DFT results

Formula & System & Theory & Remark & Isotropic component of the ⁶⁹Ga hyperfine coupling tensor [MHz] & Principal ⁶⁹Ga hyperfine coupling constant of smallest magnitude [MHz] & ⁶⁹Ga hyperfine principal value (intermediate in magnitude) [MHz] & Largest-magnitude principal value of the ⁶⁹Ga hyperfine tensor [MHz] \\
\hline
amorphous InGaZnO4 & Ga atom (neighbours O at 1.91, 1.92, 2.04 and 2.08 Å; nearest metal In at 2.99 Å; 2.21 Å from the defect) with the most spin in its sphere at an O vacancy (charge +1; the missing O was bonded to 1 In and 2 Ga; nearest metals Ga at 2.2 Å, In at 2.3 Å, Ga at 2.9 Å, In at 2.9 Å and Zn at 3.6 Å) & LAK on r2SCAN geometries & not checked against measurements; a learned potential made the glass; the isotropic part lacks core polarization; this form is never the stable one in HSE06 & 1227 & 1175 & 1179 & 1327 \\
amorphous Ga-Zn-O with Ga:Zn = 5:1 & Ga atom (neighbours O at 1.82, 1.86, 1.90 and 1.99 Å; nearest metal Ga at 2.93 Å; 1.94 Å from the defect) at an O vacancy (charge +1; the missing O was bonded to 3 Ga; nearest metals Ga at 1.8 Å, Ga at 1.9 Å, Ga at 2.9 Å, Zn at 3.7 Å and Ga at 3.7 Å) & LAK on r2SCAN geometries & not checked against measurements; a learned potential made the glass; the isotropic part lacks core polarization; this form is never the stable one in HSE06 & 175 & 161 & 163 & 199 \\
Ga$_{2}$O$_{3}$ (amorphous) & Ga atom (neighbours O at 1.85, 1.89, 1.93 and 1.97 Å; nearest metal Ga at 2.87 Å; 2.0 Å from the defect) at an O vacancy (charge +1; the missing O was bonded to 3 Ga; nearest metals Ga at 1.7 Å, Ga at 2.0 Å, Ga at 2.3 Å, Ga at 3.1 Å and Ga at 3.6 Å) & LAK on r2SCAN geometries & not checked against measurements; a learned potential made the glass; the isotropic part lacks core polarization; this form is never the stable one in HSE06 & 226 & 208 & 210 & 261 \\